{"compound": "Nb3Cu2N", "space_group": "P4132", "method": "r2SCAN meta-GGA", "average volume per atom [Å³ per atom]": 13.6}
{"compound": "Sr2AlGe", "space_group": "P21/m, monoclinic", "method": "r2SCAN meta-GGA", "Re ε_r at 633 nm wavelength": 5.5, "ε″(633 nm)": 15}
{"compound": "Bi13O20", "space_group": "I23, cubic", "method": "r2SCAN meta-GGA", "bulk elastic modulus [GPa]": 57}
{"compound": "PdCu3N", "space_group": "Pm-3m, cubic", "method": "r2SCAN meta-GGA", "Re ε_r at 633 nm wavelength": 19, "ε″(633 nm)": 15}
{"compound": "V2Pd6Au", "space_group": "C2/m", "method": "r2SCAN meta-GGA", "principal EFG component V_zz at the V site [×10²¹ V/m²]": -1.33, "asymmetry parameter of the electric field gradient at V": 0.58, "V quadrupolar coupling magnitude [MHz]": 1.68, "V NQR frequency ν_NQR (highest line) [MHz]": 0.347}
{"compound": "NbMnSi", "space_group": "P4/nmm, tetragonal", "method": "r2SCAN meta-GGA", "Mn quadrupolar coupling magnitude [MHz]": 21.8, "Mn NQR frequency ν_NQR (highest line) [MHz]": 6.53, "principal EFG component V_zz at the Si site [×10²¹ V/m²]": -0.86, "asymmetry parameter of the electric field gradient at Si": 0.00}
{"compound": "AuNpI6", "space_group": "C2/m, monoclinic", "method": "r²SCAN+rVV10", "saturation magnetisation μ_0M_s [T]": 0.076, "spin polarization P at the Fermi energy [%]": 15}
{"compound": "Ca2MgCu2", "space_group": "C2/c, monoclinic", "method": "r2SCAN meta-GGA", "shear modulus G [GPa]": 18.8, "tensile modulus [GPa]": 49.0, "Poisson's ratio (μ)": 0.30, "calculated density [g cm⁻³]": 3.33, "bulk modulus of elasticity [GPa]": 41.2, "universal anisotropy factor A_U": 0.40}